Compound  Case  Functional  Remark  Result
TiO₂:Sc (rutile, 2 Sc_Ti + 1 V_O in 8 f.u.)  lowest-energy config. found, (110) film strained to match SnO₂, s.g. Cm, ideal rutile axes a ≤ b  PBEsol  not checked against measurements; for one orientation of the dopants; undoped rutile TiO2 comes out much too soft; includes local shifts around the defects  mean Ti polar displacement ⟨u_a⟩ 0.031 angstrom; avg. Ti polar shift ∥ b 0.020 angstrom; site-averaged Ti polar displacement δ_c 0.000 angstrom
gaseous SiHEt⁺  doublet, cation of: ethylhydridosilicon  ωB97X-D3(BJ)  -  E_ZPE 1.967 eV
V_O near the a-Al₂O₃/a-In₃GaZn₂O₈ interface  5.2 Å into the amorphous Al2O3 from interface 1, total charge +1, reaction: H in the O vacancy → the vacancy + H on a nearby anion  r²SCAN  one path at one site in one model; not checked against measurements  E_a,fwd 3.47 eV; back-reaction barrier, E_b,rev 1.29 eV; ΔE_rxn 2.18 eV
(001)-oriented polar orthorhombic Hf₀.₅Zr₀.₅O₂ (space group Pca2_1) between short-circuited carbon-terminated TaC(111) electrodes  8 cation planes thick, ordered alloy, rock-salt TaC strained to fit the film, single domain, polarization counted from cubic fluorite, at the interface that the polarization points away from  r2SCAN+rVV10  not checked against measurements; an electrode reconstructed; an interface reacted  Hf(film)–C(electrode) contacts per unit interface area 6.3 per nm²; shortest Hf(film)–C(electrode) distance 2.20 angstrom; mean separation of film Hf and electrode C atoms in contact across the interface 2.49 angstrom; Zr(film)–C(electrode) contacts per unit interface area 7.6 per nm²; shortest Zr(film)–C(electrode) distance 2.22 angstrom; mean separation of film Zr and electrode C atoms in contact across the interface 2.56 angstrom
low-density a-InGaZnO₄ model with ρ = 4.75 g·cm⁻³  Zn atom (neighbours O at 1.81, 1.91 and 1.94 Å; nearest metal Zn at 2.97 Å; 2.58 Å from the defect) at interstitial H (charge +1; as a hydroxyl; nearest metals Ga at 2.5 Å, Ga at 2.5 Å, Zn at 2.6 Å, In at 2.9 Å and In at 3.2 Å)  r²SCAN  not checked against measurements; a learned potential made the glass; the structure isn't a minimum in HSE06; without the cell's charged background, about 0.2 eV higher per unit of positive charge; with the core hole its sign may differ  initial-state zinc 1s core-electron binding energy minus its mean value in the film without defects 0.68 eV; defect-induced initial-state shift in the Zn 1s binding energy of the same atom 0.87 eV
sphalerite-type AlN with Ca and Zr occupying 4.17% and 4.17% of the cation sublattice, respectively  fully relaxed Al₄₄Ca₂Zr₂N₄₈ supercell, one special quasi-random structure  HSE06 on r2SCAN+rVV10 geometries  not checked against measurements  energy above the wurtzite phase 77.4 meV per formula unit
H loss from adsorbed MoO₂(NH₃)Br to give MoO₂(NH₂)Br* and H* on β-Mo₂N(001) with Mo/N termination  -  r2SCAN+rVV10//rev-vdW-DF2  this method puts whole depositions too far uphill  energy change of the surface reaction, each species adsorbed on its own -1.17 eV
HfI₄ adsorbed on bare TiSi₂(001), Strukturbericht type C54  undissociated, 0.64 molecules/nm²  rev-vdW-DF2  not checked against measurements; the thin slab distorts; the surface is metastable, as it has a lower form  electronic adsorption energy ΔE_ads, exothermic negative -4.68 eV
gas-phase reaction TaBr5 → TaBr4 + Br  -  PBE0-D3(BJ)  -  d_reactant(Ta-Br), leaving ligand 2.469 angstrom; total Mayer-Wiberg bond order to the leaving ligand 0.98; k_rel (relaxed force constant) of the bond undergoing dissociation 180 N/m; Bader charge of the leaving ligand in the reactant -0.49 e; vertical electronic dissociation energy (unrelaxed fragments) 368 kJ mol⁻¹
HfO2/SiO2 on Si0.75Ge0.25(001) strained to Si  Si atom (bonded to 2 O at 1.62 to 1.63 Å, 1 Si at 2.33 Å and 1 Ge at 2.33 Å; 0.6 Å into the Si0.75Ge0.25 from the Si0.75Ge0.25/SiO2 interface at the channel's upper face) in a stack  HSE06  one small model of the interface; the alloy is an ordered stand-in  ground-state IAO charge of Si 1.09 e
gas-phase reaction Ru(CO)4(SMe2) → Ru(CO)4 + Me2S  -  a collision-limit estimate on ωB97M-V//PBE0-D3(BJ)  not checked against measurements  log10 k_∞ (s⁻¹), upper bound, 200 °C 7.2; log10 k_∞ (s⁻¹), upper bound, 300 °C 9.2; log10 k_∞ (s⁻¹), upper bound, 400 °C 10.7
AlN(0001) with a mixed 3:1 NH₂:NH₃ termination, one group on every top Al atom  reaction N-H* + Hf(OiPr)4 → N-Hf(OiPr)3* + iPrOH (Hf(OiPr)4 = tetraisopropoxohafnium), 1.00 nm² supercell  r2SCAN+rVV10  the polar slab has an unscreened field  Hf-N distance of the bond formed in the reaction, in the product geometry 2.29 angstrom
In-Ga-Zn oxide (amorphous, 1:2:1 metal atomic ratio)  Ga atom (bonded to 5 O; to 4 O without the defect; 2.06 Å from the defect) at an O vacancy (charge 0; the missing O was bonded to 1 In and 2 Ga; nearest metals In at 1.6 Å, Ga at 1.7 Å, Ga at 2.1 Å, Ga at 3.5 Å and Ga at 3.7 Å)  HSE06 on r2SCAN geometries  such values missed their lab check; a learned potential made the glass  quadrupole interaction constant C_Q of the ⁷¹Ga nucleus 22.7 MHz
amorphous Ru80O20  melt-quenched, atoms at rest  PBEsol + Kubo-Greenwood  the same calculation in r2SCAN missed its lab check on glasses; a learned potential made the glass  resistivity at 0 K 122 μΩ cm
interfacial O at coincident Rh(111)/Ti(0001)  one impurity atom per 1.00 nm², near-coincidence match of 16:13 surface cells, in-plane rotation 13.9°, misfit accommodated by straining the titanium 1.6% and 1.6%  r²SCAN  this method missed its lab check; an idealized interface, with no sites tried inside the Ti; a lower structure may exist; the conductor would break within itself first  Rice-Wang change in work of separation per solute atom, solute on the Rh fracture surface (negative if embrittling) 2.51 eV; change in work of separation per unit area (solute on the Rh fracture surface) 0.40 J m⁻²
OH-terminated amorphous Al₂O₃ (7.2 OH nm⁻²)  methoxytrimethylsilane adsorbed, cell footprint 1.11 nm², gas pressure set to 10 Pa  transition-state theory on ωB97M-V//r2SCAN+rVV10  not checked against measurements; one patch of a glass that a learned potential made; the slab has a lower form  log10 of the equilibrium site occupancy (fraction of sites) by the intact molecule at 250 °C, neglecting reactions -3.6
polar orthorhombic (Pca21) ZrO2 with Mg on 3.12% of the cation sites and compensating vacancies on 1.56% of the O sites  clamped to the polar phase's (111) plane at -3% biaxial strain, in its own lowest orientation, one quasi-random Zr31MgO63 cell  LDA  not checked against measurements  relative energy (polar Pca2_1 film = 0) -0.1 meV per formula unit
Si adatom on Mo/Si-terminated A15 Mo3Si(100)  bulk-terminated, minimum-surface-energy termination  RPBE + transition-state theory with r2SCAN vibrations  the same calculation in r2SCAN missed its lab check on pure metals' adatoms  base-10 logarithm of the defect's surface diffusion coefficient in cm²/s along the faster of two perpendicular axes at 300 °C -7.6; log₁₀ of the surface diffusion parameter δD_s (cm³/s) for mass transport on a stoichiometric crystal at 100 °C, along the higher-diffusivity of two orthogonal in-plane axes -25.9; log₁₀ of the surface diffusion parameter δD_s (cm³/s) for mass transport on a stoichiometric crystal at 300 °C, along the higher-diffusivity of two orthogonal in-plane axes -20.3; log₁₀ of the surface diffusion parameter δD_s (cm³/s) for mass transport on a stoichiometric crystal at 400 °C, along the higher-diffusivity of two orthogonal in-plane axes -18.7
K solute atom in the Σ7 (321)/[1̄11] symmetric tilt GB in face-centred cubic Au  one segregated atom for every 0.95 nm² of boundary  r²SCAN  not checked against measurements  FS segregation energy with the solute staying at the site exposed by cleavage, substitutional site in bulk Au as zero (negative = bound) -2.43 eV
[Zr(C₄H₄O₆)(H₂O)₆]²⁺(aq)  square antiprismatic, singlet, ligand bound by 1 alcohol O and 1 carboxyl O, protonated at alcohol O and carboxyl O; ligand, in any protonation state: L-tartrate  ωB97M-V/SMD//B3LYP-D4 with no outer waters  -  HOMO eigenvalue -10.203 eV; lowest virtual orbital energy ε_L (possibly a diffuse state) 0.355 eV; gas-to-solution transfer energy (continuum solvent model) -1057.5 kJ mol⁻¹; dipole moment (origin at the center of mass) 26.77 D
neutral aqueous hydrolysis of Ge(SiH₃)₃–SiH₃ (a cluster mimicking SiGe) at the Ge–Si bond  direct reaction in pure water with 3 more waters included explicitly, no intermediate adduct  ωB97M-V/C-PCM//B3LYP-D4  this method missed its lab check  Gibbs free energy of the reactant complex relative to the separated reactants at 25 °C 28.3 kJ mol⁻¹; transition-state free energy relative to infinitely separated reactants at 25 °C (Ge–O bond forms as Ge–Si bond breaks, with H transfer) 224.1 kJ mol⁻¹; G_rel of the product complex (25 °C, reference: infinitely separated reactants) 48.9 kJ mol⁻¹
SiOCH, modeled as methylated amorphous SiO₂ with 2.8 Si-CH₃ and 1.4 OH per nm²  reaction Ru(dmbd)(CO)3 → Ru(dmbd)(CO)2* + CO (Ru(dmbd)(CO)3 = tricarbonyl(2,3-dimethylbutadiene)ruthenium) at a full inhibitor layer of (dimethylamino)trimethylsilane (bound by SiMe3(NMe2) + H* → SiC3H9* + C2H7N; 0.7 per nm²), 1.45 nm² supercell  r2SCAN+rVV10  not checked against measurements; a product has no bond to the surface, and might desorb; one patch of a glass that a learned potential made; the slab may have a lower form  reaction energy to the adsorbed products, relative to the separated reactants 1.07 eV; net reaction energy with reactants and products at infinite separation 1.24 eV
a-Si₃N₄ with 4.3 NH₂/nm² and 4.3 NH/nm²  reaction [C2H3O2]* + WF6 → F* + [C2H3O2]WF5 at a full inhibitor layer of acetic acid (bound by AcOH + NH2* → C2H3O2* + NH3; 4.3 per nm²), 1.16 nm² supercell  optB88-vdW//r2SCAN+rVV10  not checked against measurements; its edge-sharing tetrahedra may be unusually reactive; one patch of a glass that a learned potential made; the slab has a lower form  net reaction energy with reactants and products at infinite separation 0.17 eV
surface reaction CCHCH₂CHCCH₂CH₂CHO* + O* ⟶ CCHCH₂CCCH₂CH₂CHO* + OH* on the Ru(0001) slab  -  RPBE//rev-vdW-DF2  -  transition-state energy relative to the separately adsorbed reactants 1.24 eV
gas-phase ion-pair formation e⁻ + MoCl4(NMe2) → MoCl4⁻ + NMe2⁺ + e⁻  -  B2GP-PLYP-D3(BJ)//ωB97X-D3(BJ)  not checked against measurements; spin-contaminated; a ground state's spin is unsure; the ion is taken intact, though it has a lower isomer  0 K thermochemical threshold energy 8.02 eV
hydroxylated m-ZrO₂(1̄11) slab carrying 4.5 bridging OH per nm²  reaction C3H9Si* + H2O → C3H10OSi + H* at a full inhibitor layer of (dimethylamino)trimethylsilane (bound by SiMe3(NMe2) + H* → SiC3H9* + C2H7N; 3.0 per nm²), 1.33 nm² supercell  r2SCAN+rVV10  -  d_TS(Si–O) of the bond formed in the reaction 2.23 angstrom; d_TS(H–O) of the bond formed in the reaction 0.98 angstrom; O–H separation at the saddle point for the bond that breaks 2.25 angstrom; Si–O separation at the saddle point for the bond that breaks 1.80 angstrom; lower bound on ν_imag of the transition state 180 cm^-1
the gas-phase ligand exchange TiF4 + AlI3 → TiF3I + AlFI2  -  r2SCAN-D4//ωB97X-D3(BJ)  not checked against measurements  reaction enthalpy ΔH_r (298 K) 4.2 kJ mol⁻¹
gas-phase ion-pair formation e⁻ + Cu(NEtMe) → Cu⁻ + NEtMe⁺ (rearranged) + e⁻  -  ωB97M-V//ωB97X-D3(BJ)  not checked against measurements  0 K thermochemical threshold energy 6.00 eV
first Si-O hydrolysis transition state (SiO₂ cluster model Si(OH)₃-OSi(OH)₃, aqueous)  no further explicit waters, etchant at 1 mol/L, associative path; at this point: Si-O forms  B3LYP-D4/C-PCM  -  silicon–oxygen separation along the bond to the leaving group 1.715 angstrom; imag. freq. (abs. value) 75 cm^-1; silicon–oxygen separation along the forming bond 1.901 angstrom; forming bond–leaving group bond angle 84 °
polar o-HfO₂ co-doped on the cation sublattice with Sc (6.25%) and Ta (6.25%)  unstressed, one Hf₂₈Sc₂Ta₂O₆₄ special quasi-random structure, single-domain, long axis labelled 1, positive 3 along the polarization relative to the fluorite parent phase  PBEsol  not checked against measurements  piezoelectric charge constant d33 -1.9 pm/V; piezoelectric charge constant d31 -3.0 pm/V; piezoelectric charge constant d32 -1.8 pm/V; piezoelectric charge constant d15 -2.8 pm/V; piezoelectric charge constant d24 7.7 pm/V; thin-film piezoelectric coefficient d33,f along c, substrate-clamped -3.43 pm/V
polar o-HfO₂ co-doped on the cation sublattice with Al (3.12%) and Nb (3.12%)  no applied stress, Hf₃₀AlNbO₆₄ quasirandom supercell (one configuration), homogeneous reversal via polar-spacer layer interchange  LDA  the same calculation in r2SCAN+rVV10 missed its lab check; real films switch at far lower fields  intrinsic E_c from the steepest slope of the path (forward) 17.4 MV/cm; intrinsic coercive field from max. dE/dP along the path, backward switching 17.7 MV/cm
gas-phase dissociative ionization e⁻ + AlCl(OMe) → AlCl⁺ + OCH3 + 2 e⁻  -  r2SCAN-D4//ωB97X-D3(BJ)  not checked against measurements  0 K thermochemical threshold energy 11.90 eV